Calculated properties

Compound, Symmetry, Case, Functional, Remark, Result
the aqueous cleavage of the Ge-Si bond of GeH(SiH3)F-SiH3 (a cluster model of SiGe) by water, -, "3 further explicit waters, in pure water, associative path", ωB97M-V/SMD//B3LYP-D4, this method missed its lab check, "E_elec(RC) rel. to isolated reactants -30.2 kJ/mol; electronic energy ΔE of the first intermediate (an adduct) with the separated reactants as zero -31.3 kJ/mol; E_elec(TS2, Ge–Si breaking and H transfer) − E_elec(separated reactants) 129.7 kJ/mol; electronic energy of the second intermediate (bond cleaved, new group on the central atom) relative to the separated reactants 119.8 kJ/mol; relative electronic energy of TS3 (transfer of 2 H, separated reactants = 0) 130.9 kJ/mol; Eel(product complex) − Eel(separated reactants) -39.2 kJ/mol"
OH-terminated amorphous HfO2 (6.7 OH nm⁻²), -, "C atom (bonded to 2 H, O and C) of intact adsorbed SiMe3(OEt), 0.84 nm⁻² coverage", r2SCAN ΔSCF on r2SCAN+rVV10 geometries, "its lab check passed, but had no case like this; one small patch, and a learned potential made the glass", "C 1s binding energy (referenced to the vacuum level of the adsorbate-free surface, calibrated to one measured line) 291.12 eV"
"gas-phase electron–SnCl2Br2 collision process yielding the SnCl2Br⁺ fragment ion, a neutral Br atom and 2 free electrons", -, -, ωB97M-V//ωB97X-D3(BJ), not checked against measurements, thermodynamic threshold (T = 0 K) 11.45 eV
wurtzite GaN with Lu on 16.7% of the cation sites, -, "(0001) film at +1% biaxial strain, one quasi-random Ga40Lu8N48 cell, single domain", DFT-LDA, not checked against measurements, elastic constant C11 293 GPa; elastic constant C12 128 GPa; elastic constant C13 114 GPa; elastic constant C33 279 GPa; elastic constant C44 83 GPa
the reaction MoO2I* → MoOI* + O* on Si-terminated tetragonal MoSi2(112), -, -, RPBE//rev-vdW-DF2, "the surface itself rearranges; only an estimate, as no saddle converged", Ea from the adsorbed reactant 0.74 eV
gaseous CH3CCl3, -, "name: 1,1,1-trichloroethane", CCSD(T)//ωB97X-D3(BJ), -, vertical ionisation energy (VIE) 11.24 eV
stepwise complex formation equilibrium [TiF3(H2O)3] + F⁻ ⇌ [TiF4(H2O)2]⁻ + H2O in aqueous medium, -, -, r2SCAN-D4/SMD//B3LYP-D4 with 12 explicit outer waters, the same calculation in ωB97M-V/SMD missed its lab check; the method's mean absolute error on like measurements is 1.9 log units, log10 of the association constant at 25 °C 2.8
"2L MoSi2N4 (parallel, AbBcBbA BcCaCcB)", -, "anions in capital letters, lowest plane first, gate-doped equally from both sides, carrier distribution at 300 K, atoms not allowed to move, steps give the vacuum over the slab relative to that under it, both extrapolated to the plane equidistant from the topmost and bottommost atoms", rev-vdW-DF2, the same calculation in r2SCAN+rVV10 missed its lab check, potential step at an n-type carrier density of 3×10¹³ cm⁻² 18.9 mV
the third transition state in the aqueous cleavage of the Si-Si bond of Si(SiH3)(OH)2-SiH3 (a cluster model of silicon) by water (helped by ethylenediamine), -, "3 further explicit waters, etchant at 1 mol/L, associative path; at this point: H transfer", ωB97M-V/SMD//B3LYP-D4, -, charge of the central Si in Knizia's intrinsic atomic orbital scheme 1.52 e; IAO partial charge of the leaving silicon atom -0.27 e
reaction Cu(CH3C(O)CHC(CH2)O)(acac)* → Cu(acac)* + CH3C(O)CHC(CH2)O* on Al-terminated θ-CuAl2(001), -, acac: acetylacetonate, rev-vdW-DF2, -, "Cu–O distance in the transition state, breaking bond 3.16 angstrom; absolute value of the transition-state imaginary frequency, frozen slab 160 cm-1; net Bader charge on the adsorbate in the activated complex -5.09 e; ΔE_ZPE‡ for the forward reaction -0.02 eV"
amorphous Ta2O5 surface with an OH density of 4.7 nm⁻², -, "HfCl4 adsorbed on a full inhibitor layer of butylphosphonic acid (bound by BuPO3H2 + OH* → PC4H10O3* + H2O; 4.7 per nm²), 1.27 nm² supercell", transition-state theory on HSE06-D3(BJ)//r2SCAN+rVV10, not checked against measurements; one patch of a glass that a learned potential made; the slab has a lower form; with estimated vibrations, "Arrhenius activation energy of molecular desorption at 250 °C 0.47 eV; log10[k_des,mol (s⁻¹)] at 150 °C 10.9; log10[k_des,mol (s⁻¹)] at 250 °C 12.0; log10[k_des,mol (s⁻¹)] at 350 °C 12.7"
zinc-blende GaP, -, "H_P, q = +2, H relaxed off-site, no electron–phonon scattering, defect density 1e20 cm⁻³", HSE06 (partly with r2SCAN force constants) + T-matrix and Boltzmann transport, "the same calculation in r2SCAN missed its lab check on dopants that give free carriers; the defect's scattering is probably a little low; rough, as an atom is too loosely held to be harmonic", κL reduction at 300 K 78 %; Δ(1/κ) at 300 K 31 m K/kW
α-cristobalite SiO2(101) surface with 4.9 single silanols/nm², -, "etch step (*O)3Si(CH3) + HCl(g) → (*O)3SiCl + CH4(g) (HCl replacing CH3), 1.63 nm² surface cell", HSE06-D3(BJ)//r2SCAN+rVV10, r2SCAN+rVV10 missed its lab check on barriers, E(TS) − E(adsorbed reactants) 2.03 eV; ΔE‡ measured from the separated reactants 1.64 eV; transition-state energy relative to the adsorbed products 2.64 eV
"Pca2₁ HfO2 with 6.25% Er on cation sites, compensated by vacancies on 1.56% of O sites", -, "at zero stress, single quasirandom Hf30Er2O63 supercell without domain walls, tensor axes: 1 long axis, 3 along P (P = 0 in fluorite)", DFT-LDA, not checked against measurements, e33 -1.39 C/m2; e31 -1.02 C/m2; e32 -1.30 C/m2; e15 -0.11 C/m2; e24 0.69 C/m2
Pd5AgP, P4/mmm, "(101) top surface, current along [010], single crystal with fully diffuse surfaces", r2SCAN + a Boltzmann size-effect model, not checked against measurements; its bulk resistivity comes from a calculation that missed its lab check, "film resistivity ρ at t = 5 nm, T = 295 K 20.3 micro-ohm cm; film resistivity ρ at t = 10 nm, T = 295 K 14.7 micro-ohm cm; film resistivity ρ at t = 20 nm, T = 295 K 11.8 micro-ohm cm"
"aqueous cleavage of the Sn-O bond of Sn(OH)3-OGa(OH)2(H2O) (a cluster model of an oxide of In, Ga, Zn or Sn, such as IGZO or ITO) by HF with H3O⁺", -, "microsolvated by 3 additional H2O, c(preassociated etchant) = 1 mol/L, entering ligand first adds to the metal center", LC-ωPBE-D3(BJ)/SMD//B3LYP-D4, "this method missed its lab check; in ωB97M-V/SMD it lies below a neighboring minimum, so is no barrier from that side; includes the metal's uptake of water; the metal may hold too few waters; forms with a further bridge, which can be much lower, were left out", "relative Gibbs energy of TS2 (2 H transfers, 25 °C, separated reactants = 0) -64.3 kJ/mol"